Task: estimate the r2SCAN+rVV10 result for Ti2W3C2N3 [P3m1].
Answer: D(E) averaged from about 0.4 eV below to about 0.4 eV above E_F 0.297 states/eV per atom, spin polarization near E_F -10.94 % and largest local magnetic moment (spin contribution) 0.525 μB

Q: What does r2SCAN meta-GGA give for the (100) CaIr2GaSi surface [P4/nmm] (6.2-Å-thick slab)?
A: The mean distance to the closest neighbouring atom is 2.516 Å, the film thickness t from the outermost nuclear positions is 4.262 Å and the separation of the closest pair of atoms is 2.332 Å.

Q: What does r2SCAN+rVV10+SOC give for the (110) surface of Nb3SiN [Cmcm] (12.5 Å film)?
A: The theoretical band gap E_g is 0.0 eV.

Task: estimate the SCAN+rVV10 result for Mg2ZnSnSe4 [I-42m] (remark: doubtful: the cell and its end members may not have kept one structure).
Answer: mixing energy relative to Zn3SnSe4 and Mg3SnSe4 in the I-42m structure -6.565 meV per atom

Task: estimate the r2SCAN-L result for the (110) Cs2RbAsF6 surface [Fm-3m] (13.3-Å-thick slab).
Answer: CBM depth below vacuum 0.8 eV

Task: estimate the r2SCAN meta-GGA result for the V_Br⁰ defect in RbKBrI [P4/mmm] (supercell size: 32 atoms).
Answer: theoretical widest band gap in the vicinity of the Fermi level 3.973 eV and theoretical HOMO-LUMO gap 0.292 eV

Task: estimate the BEEF-vdW result for W2RuPt [I4/mmm].
Answer: D(E) averaged from about 0.2 eV below to about 0.2 eV above E_F 0.466 states/eV per atom and ⟨v_F⟩ 6.726 10⁵ m/s

Task: estimate the r2SCAN+D3(BJ)-ATM result for a sheet of TiMoSe4 [Cm] (N = 3 layers).
Answer: cleaving energy 0.4 J m-2

Q: What does r2SCAN+D3(BJ)-ATM give for the (010) surface of LaYPd2In4 [Amm2] (4.6 Å film) (remark: doubtful: it includes the strain energy of another functional's geometry)?
A: The surface energy is 1.2 J m-2.

Task: estimate the BEEF-vdW result for the (10-10) surface of ScNiSn [P-62m] (18.5 Å film) (remark: doubtful: it includes the strain energy of another functional's geometry).
Answer: surface energy 1.4 J m-2

Q: What does HISS give for Tl2ZrCl4Br2 [C2/m]?
A: The theoretical band gap E_g is 4.7 eV.

Task: estimate the DFT-LDA result for HfNb2Si2 [P4/mbm].
Answer: D(E) averaged from about 0.2 eV below to about 0.2 eV above E_F 0.235 states/eV per atom